We ran r2SCAN on RhRuHf2 (Fm-3m, #225) and found that its compression modulus is 202 GPa.
We ran r2SCAN on Ag4Pt2GaGe (P-6m2) and found that its average volume per atom is 17.6 Å^3/atom.